TASK run on interstitial H near the interface of SiO2 on relaxed Si0.25Ge0.75(001), depth 8.6 Å in Si0.25Ge0.75 from interface 1, 1 Ge + 1 Si neighbours for q = +1, 1 Si for q = -1 (remark: one site in one model; the same calculation in HSE06 missed its lab check) finished: Et − Ev (+1/-1), Si0.25Ge0.75 = 0.26 eV